DFT results

H-covered Ge(001)-2×1, strained by +1.5% in its plane, reaction H* + H* → H2(g) (recombinative desorption; both atoms leave one Ge atom) with both atoms from the first of two neighbouring top atoms that aren't dimerised (GeH-H and GeH-H), 2.64 nm² cell; ωB97M-V//r2SCAN+rVV10 (remark: not checked against measurements); energy of reaction to the separated products: 1.13 eV; energy change of reaction up to the adsorbed products: 1.14 eV
Ti(CH$_{3}$)Cl$_{2}$(ads) → TiCl$_{2}$(ads) + CH$_{3}$(ads) on C49-TiSi$_{2}$(021) (Si termination, a < c < b); rev-vdW-DF2 (remark: this method puts whole depositions too far uphill; the surface itself rearranges); energy change of the surface reaction, each species adsorbed on its own: -0.71 eV
amorphous SiO2 with 4.1 OH per nm², reaction O-H* + acetone → O-(acetone·H)*, 1.45 nm² cell; r2SCAN+rVV10 (remark: not checked against measurements; one patch of a glass that a learned potential made; the slab has a lower form); reaction energy to the adsorbed products relative to the separated reactants (annealed surface): -0.64 eV
non-crystalline Al$_{2}$O$_{3}$ with 7.2 surface OH groups per square nanometer, reaction [CH3O3S]* + MoCl5 → Cl* + [CH3O3S]MoCl4 at a full inhibitor layer of methanesulfonic acid (bound by MeSO3H + OH* → CH3SO3* + H2O; 3.6 per nm²), 1.11 nm² cell; optB88-vdW//r2SCAN+rVV10 (remark: not checked against measurements; one patch of a glass that a learned potential made; the slab has a lower form); overall energy change of reaction from isolated reactants to isolated products: 0.80 eV
hydroxylated monoclinic ZrO$_{2}$ ($\bar{1}$11) surface with a bridging OH density of 4.5 nm⁻², reaction O-H* + HfCl4 → O-HfCl3* + HCl at a full inhibitor layer of bis(dimethylamino)dimethylsilane (bound by SiMe2(NMe2)2 + H* → SiC4H12N* + C2H7N; 2.3 per nm²), 1.33 nm² cell; optB88-vdW//r2SCAN+rVV10 (remark: not checked against measurements; other bonds change too; the reference layer relaxed to a lower form); overall energy change of reaction from isolated reactants to isolated products: 1.99 eV
clean Cu(111), reaction Ru(EtCp)2 → C14H17Ru* + H* (by C-H scission; Ru(EtCp)2 = bis(ethylcyclopentadienyl)ruthenium) at a full inhibitor layer of hexafluoroacetylacetone (enol) (bound by Hhfac → C5HO2F6* + ½ H2; 2.7 per nm²), less one molecule per cell,, 1.48 nm² cell; optB88-vdW//r2SCAN+rVV10 (remark: not checked against measurements; the inhibitors move aside, over an unknown barrier); energy of the adsorbed products relative to the separated reactants: -0.65 eV
dissociation step *CHNC(CH$_{3}$)NC → *CH$_{3}$CNCH + *CN on the (111) facet of Ir; r2SCAN+rVV10//rev-vdW-DF2 (remark: not checked against measurements); energy change of the surface reaction, each species adsorbed on its own: 1.09 eV
reaction W((CH3)3CN)2(N(CH3)2)2* → W((CH3)3CN)2(N(CH3)2)* + N(CH3)2* on Si-terminated tetragonal WSi2(112); RPBE//rev-vdW-DF2 (remark: this method puts whole depositions too far uphill); energy change of the surface reaction, each species adsorbed on its own: -1.41 eV
dissociation step *W(CH$_{3}$)$_{4}$ → *W(CH$_{3}$)$_{3}$ + *CH$_{3}$ on the (110) facet of W; optB88-vdW//rev-vdW-DF2 (remark: this method puts whole depositions too far uphill); energy change of the surface reaction, each species adsorbed on its own: -0.64 eV
Si(110) slab with one H adsorbed on each Si atom of the top layer, reaction Si-H* + Si2H6 → Si-SiH3* + SiH4, 1.25 nm² cell; rev-vdW-DF2//r2SCAN+rVV10 (remark: not checked against measurements); energy of the adsorbed products relative to the separated reactants: -0.39 eV; overall energy change of reaction from isolated reactants to isolated products: -0.22 eV; energy of desorption of the volatile product: 0.17 eV
reaction HCOOH* + I* → HCOO* + HI* on the Mo(110) surface; optB88-vdW//rev-vdW-DF2 (remark: not checked against measurements); energy change of the surface reaction, each species adsorbed on its own: 1.32 eV
clean Ru(0001), reaction iPrOH → C3H7O* + H* (by C-H scission; iPrOH = isopropanol), 1.01 nm² cell; r2SCAN+rVV10 (remark: not checked against measurements); reaction energy to the adsorbed products relative to the separated reactants (annealed surface): -1.42 eV
reaction CH$_{3}$C* + O* → CH$_{2}$C* + OH* on the Rh(211) surface; rev-vdW-DF2 (remark: not checked against measurements); energy change of the surface reaction, each species adsorbed on its own: -0.16 eV
elementary step AlClF$_{2}$* → AlF$_{2}$* + Cl* at the Al/Rh-terminated (110) surface of RhAl; rev-vdW-DF2 (remark: this method puts whole depositions too far uphill); energy change of the surface reaction, each species adsorbed on its own: -0.10 eV
non-crystalline HfO$_{2}$ with 6.7 surface OH groups per square nanometer, reaction [C6H13S]* + HfCl4 → Cl* + [C6H13S]HfCl3 at a full inhibitor layer of hexanethiol (bound by HexSH + OH* → C6H13S* + H2O; 4.2 per nm²), 1.19 nm² cell; rev-vdW-DF2//r2SCAN+rVV10 (remark: not checked against measurements; in the adsorbed product the ligand only bridges to the surface; one patch of a glass that a learned potential made; other bonds change too); energy of the adsorbed products relative to the separated reactants: -0.27 eV
elementary step MoO$_{2}$(NH$_{2}$)* → MoO(NH)(OH)* on β-Mo$_{2}$N(001) with Mo/N termination; rev-vdW-DF2 (remark: this method puts whole depositions too far uphill); energy change of the surface reaction, each species adsorbed on its own: 0.70 eV
the reaction AlH(Me-amd)* → AlH* + Me-amd* on Al-terminated RuAl(100), Me-amd: N,N'-dimethylacetamidinate; rev-vdW-DF2 (remark: this method puts whole depositions too far uphill); energy change of the surface reaction, each species adsorbed on its own: -0.05 eV
surface reaction Al(CH$_{3}$O)I$_{2}$_ads → AlI$_{2}$_ads + CH$_{3}$O_ads on Al$_{3}$Ta(110), Al termination; r2SCAN+rVV10//rev-vdW-DF2 (remark: this method puts whole depositions too far uphill); energy change of the surface reaction, each species adsorbed on its own: 0.80 eV
the reaction Al(N(CH3)2)I* → AlI* + N(CH3)2* on Al/Sc-terminated Al3Sc(111); optB88-vdW//rev-vdW-DF2 (remark: this method puts whole depositions too far uphill); energy change of the surface reaction, each species adsorbed on its own: 0.41 eV
the reaction SiH2Cl* → SiH2* + Cl* on Si-terminated TaSi2(10-12); r2SCAN+rVV10//rev-vdW-DF2 (remark: not checked against measurements); energy change of the surface reaction, each species adsorbed on its own: -0.49 eV
the reaction HCOO* → CO2* + H* on Ni(111); r2SCAN+rVV10//rev-vdW-DF2 (remark: not checked against measurements); energy change of the surface reaction, each species adsorbed on its own: 0.48 eV
surface reaction AlH$_{2}$(CH$_{3}$)_ads → AlH$_{2}$_ads + CH$_{3}$_ads on Al$_{3}$Ti(110), Al termination; r2SCAN+rVV10//rev-vdW-DF2 (remark: this method puts whole depositions too far uphill); energy change of the surface reaction, each species adsorbed on its own: 0.65 eV
amorphous hydrogenated silicon carbonitride (a-SiCN:H) containing 21 at.% hydrogen (Si$_{46}$N$_{32}$C$_{26}$H$_{28}$ model), reaction Si-N + H2O → Si-OH + H-N of one molecule with one Si-N bond, lowest found in a search over such bonds; PBE0-D3(BJ) on r2SCAN+rVV10 geometries (remark: the same calculation in r2SCAN+rVV10 missed its lab check on reaction energies; the glass is a bond-switching model; this glass's gap and easiest reactions may be those of defects); ΔE$_{rxn}$ (vs. free molecule + empty glass, negative = favourable): -1.73 eV
splitting of Al(CH$_{2}$CHCH$_{2}$)(CH$_{3}$)* into Al(CH$_{3}$)* + CH$_{2}$CHCH$_{2}$* on the mixed aluminum/cobalt-terminated CoAl(110) surface; r2SCAN+rVV10//rev-vdW-DF2 (remark: this method puts whole depositions too far uphill; the slab's lower magnetic state isn't used); energy change of the surface reaction, each species adsorbed on its own: -0.21 eV
reaction AlH(N(CH3)2)2* → AlH(N(CH3)2)* + N(CH3)2* on Al/Ni-terminated NiAl(110); RPBE//rev-vdW-DF2 (remark: this method puts whole depositions too far uphill); energy change of the surface reaction, each species adsorbed on its own: 0.74 eV
bare TiN(100), reaction SiMe(NMe2)3 → C7H20N3Si* + H* (by C-H scission, on the surface's metal atoms; SiMe(NMe2)3 = tris(dimethylamino)(methyl)silane), 1.16 nm² cell; RPBE//r2SCAN+rVV10 (remark: not checked against measurements); energy of the adsorbed products relative to the separated reactants: 2.05 eV
fluorinated (10$\bar{1}$0)-oriented wurtzite ZnO, fluorine areal density 11.9×10¹⁴ cm⁻², ligand transfer F* + GaCl3 → Cl* + GaFCl2, which hands Cl to a top Zn atom (originally bonded to 4 F and 1 O), 1.34 nm² cell; RPBE//r2SCAN+rVV10 (remark: not checked against measurements; a surface atom is also pulled from its site; other bonds change too; the product has a lower form; the surface is metastable, as it has a lower form); ΔE$_{r}$ from isolated reactants to desorbed products: 1.46 eV; E$_{des}$(product): 1.23 eV
surface reaction Nb(CH$_{3}$O)$_{5}$_ads → Nb(CH$_{3}$O)$_{4}$_ads + CH$_{3}$O_ads on NbSi$_{2}$(10$\bar{1}$2), Si termination; optB88-vdW//rev-vdW-DF2 (remark: this method puts whole depositions too far uphill); energy change of the surface reaction, each species adsorbed on its own: -0.50 eV
Hf(NH$_{3}$)* → Hf* + NH$_{3}$* on the Hf/N-terminated HfN(100) surface; optB88-vdW//rev-vdW-DF2 (remark: this method puts whole depositions too far uphill; the program warned about an electronic state); energy change of the surface reaction, each species adsorbed on its own: 0.00 eV
non-crystalline Ta$_{2}$O$_{5}$ with 4.7 surface OH groups per square nanometer, reaction O-H* + Ru(C6H6)(chd) → O-Ru(C6H6)(chd·H)* (Ru(C6H6)(chd) = (benzene)(1,3-cyclohexadiene)ruthenium), 1.27 nm² cell; r2SCAN+rVV10 (remark: not checked against measurements; one patch of a glass that a learned potential made; the path runs on past a lower product; the slab has a lower form); energy of the adsorbed products relative to the separated reactants: -0.83 eV
surface step SiH$_{3}$F(ads) → SiH$_{2}$F(ads) + H(ads) on CsCl-structured RuSi(110) with mixed Ru/Si termination; optB88-vdW//rev-vdW-DF2 (remark: not checked against measurements); energy change of the surface reaction, each species adsorbed on its own: 0.01 eV
the reaction NH3* + I* → NH2* + HI* on Al-terminated γ-TiAl(110); RPBE//rev-vdW-DF2 (remark: not checked against measurements); energy change of the surface reaction, each species adsorbed on its own: 1.15 eV